Simulation summary

Task: estimate the r2SCAN+U+rVV10 result for monoclinic NaCuCo₂Cl₆ in C2/c, No. 15.
Answer: net magnetic moment μ 0.00 μ_B/atom

Q: What does r2SCAN meta-GGA give for hexagonal Y₅AgSn₃ in P6₃/mcm, No. 193?
A: The N(E_F) including spin-orbit coupling is 0.61 per eV per atom.